Computed values

orthorhombic Sr2PtAg2 (Cmcm, orthorhombic) | DFT (r2SCAN) | field gradient Vzz (Pt): 24.4 ×10²¹ V/m² | field gradient's asymmetry (Pt): 0.56
hexagonal Sc4MgC2Se (P-6m2, hexagonal) | DFT (r2SCAN) | nearest neighbours (Sc–C): 2.30 Å | nearest neighbours (Sc–Se): 2.73 Å | nearest neighbours (Mg–Mg): 3.42 Å
Y2SeBr2 (R-3m) | r2SCAN+rVV10 | daylight through a 10 nm film: 57 %
ZnSb(100)/tetragonal PbTiO3(100) heterojunction | r2SCAN+rVV10 with HSE06 band edges (remark: this method missed its lab check) | conduction offset (film less substrate): -1.39 eV
monolayer TiS3 supported on Sc(10-10) | r2SCAN+rVV10 (remark: the sheet didn't stay whole) | spacing: 1.485 Å
YCo2Ga3 (Cmcm) | DFT (r2SCAN) (remark: The state that began with all its spins parallel has lost its moments, and lies 15 meV per spin above this order in r2SCAN, which is far less than parallel spins do in the model. So its spins don't follow the model, and none of these values can be relied on) | mean spins with what they induce (Co): 0.66 μB
Sr2BiV3O11 (P-1), Mn on V's site, site 2i at 0.14 0.11 0.84 | r2SCAN with HSE06 band edges | zero phonon line (electron capture at charge +1): 2.51 eV | relaxation energy (electron capture at charge +1): 0.76 eV | mean phonon energy (electron capture at charge +1): 75 meV | lower bound on the Huang Rhys factor (electron capture at charge +1): 10.2 | classical barrier to nonradiative capture (electron capture at charge +1): 0.99 eV | emission peak if radiative (electron capture at charge +1): 1.74 eV
monoclinic PdAu2F8 (C2/m, monoclinic) | r2SCAN+rVV10 | field gradient Vzz (Au): 24.9 ×10²¹ V/m² | field gradient's asymmetry (Au): 1 | quadrupole coupling size (Au): 330 MHz | highest NQR line (Au): 190 MHz
tetragonal Hf3GeO8 (I-42m, tetragonal), vanadium on the Hf site, Wyck. 4d, x/a = 0, y/b = 0.5, z/c = 0.25 | r2SCAN with HSE06 band edges | emission width at 300 K (electron capture at charge 0): 0.74 eV
rhombohedral LaAlO3(11-20)/Bi2Sn2O7(110) heterojunction | r2SCAN+rVV10 with HSE06 band edges (remark: this method missed its lab check) | valence offset (film less substrate): 0.45 eV | conduction offset (film less substrate): 2.37 eV
La2MnIr3 (R-3m) | r2SCAN + SOC | magnetic anisotropy constant: 1.30 MJ/m³
hexagonal CaAu2Zn3 (P6/mmm, hexagonal) | DFT (r2SCAN) | field gradient Vzz (Au): -10.3 ×10²¹ V/m² | field gradient's asymmetry (Au): 0.00
tetragonal spinel MnV2O4 (I4_1/a, tetragonal) | hybrid DFT (HSE06) | calculated least direct gap: 2.86 eV
In8As7P (F-43m), In vacancy, site 16e at 0.13 0.13 0.13, in the growth that favours it most | r2SCAN+rVV10 with HSE06 band edges | formation energy with Fermi level at valence band top (charge +3): 1.99 eV | formation energy with Fermi level at valence band top (charge +2): 2.27 eV
tetragonal K2AgMgF6 (P4/mmm, tetragonal) | r2SCAN shifted to the HSE06 gap | direct absorption at 589 nm: 33 per μm
YAu4Sn (P6/mmm) | DFT (r2SCAN) | field gradient Vzz (Au): 17.9 ×10²¹ V/m² | field gradient's asymmetry (Au): 0.00 | quadrupole coupling size (Au): 237 MHz | highest NQR line (Au): 118 MHz
L10 PdPt (P4/mmm) | r2SCAN + SOC | orbital moments (spins along c, Pd): -0.003 μB | orbital moments (spins along c, Pt): 0.105 μB | orbital moments (spins along a, Pd): -0.023 μB | orbital moments (spins along a, Pt): 0.146 μB
orthorhombic Mg2CdZn2Se5 (Imm2, orthorhombic) | r2SCAN+rVV10 | rms displacement along one axis at 298 K (Mg): 0.123 Å | rms displacement along one axis at 298 K (Cd): 0.134 Å | rms displacement along one axis at 298 K (Zn): 0.124 Å | rms displacement along one axis at 298 K (Se): 0.112 Å
rhombohedral Ra2EuBiO6 (R-3, rhombohedral) | DFT (r2SCAN) | magnetic moment: 0.0 μB/atom
hexagonal FrUS2 (P6_3/mmc, hexagonal) | r2SCAN+rVV10 | states at Fermi level: 0.18 per eV per atom | unenhanced Sommerfeld coefficient: 1.68 mJ/(mol K²) | density: 7.09 g/cm³
monoclinic CsRb3Hg2Pb2 (Pm, monoclinic) | DFT (r2SCAN) | field gradient Vzz (Hg): -54.6 ×10²¹ V/m² | field gradient's asymmetry (Hg): 0.36
orthorhombic SrMgF4 (Cmc2_1, orthorhombic), interstitial F, at the chemical potential limit most favorable to the defect | r2SCAN with HSE06 band edges | formation energy with Fermi level in mid gap: -0.38 eV
A15 V3Ga (Pm-3n, cubic) | r2SCAN0 | formation energy: -0.7 eV/atom
triclinic AuPuF6 (P-1, triclinic) | DFT (r2SCAN) | hole mass (at 29° from [101]): 6.5 m_e | hole mass (at 14° from [10−1]): 8.8 m_e | hole mass (at 6° from b): 19 m_e
BaAl2Te4 (P4/nbm), Al on Te's site | r2SCAN+rVV10 with HSE06 band edges (remark: further charges may be stable) | transition level above valence band (+3/+1): 0.53 eV | transition level below conduction band (+3/+1): 1.72 eV
ScSe(100)/B4C(010) | r2SCAN+rVV10 (remark: this method failed a lab check: work of separation) | work of separation: 2.27 J/m²
InAlN (18.75% In)–In0.0625Al0.1875Ga0.75N heterointerface, strained to GaN (0001) | HSE06 + SOC (remark: this method failed a lab check: barrier for holes) | hole barrier from the first layer into the second: -0.308 eV
orthorhombic La3GaO6 (Cmc2_1, orthorhombic) | GW (G₀W₀@r2SCAN) | calculated band gap: 5.9 eV
hexagonal LiIO3 | DFT (r2SCAN) | rms displacement along one axis at 298 K (Li): 0.132 Å | rms displacement along one axis at 298 K (I): 0.088 Å | rms displacement along one axis at 298 K (O): 0.116 Å
tetragonal HoOs2Si2 (I4/mmm, tetragonal) | DFT (r2SCAN) | field gradient Vzz (Os): 17.9 ×10²¹ V/m² | field gradient's asymmetry (Os): 0.00 | quadrupole coupling size (Os): 373 MHz | highest NQR line (Os): 186 MHz
monoclinic LiCrP2O7 (P2_1, monoclinic) | r2SCAN+U | rms displacement along one axis at 0 K (Li): 0.088 Å | rms displacement along one axis at 0 K (Cr): 0.037 Å | rms displacement along one axis at 0 K (P): 0.039 Å | rms displacement along one axis at 0 K (O): 0.057 Å
triclinic HgC3NH4Cl2 (P-1, triclinic) | r2SCAN+rVV10 | field gradient Vzz (Hg): -42.3 ×10²¹ V/m² | field gradient's asymmetry (Hg): 0.44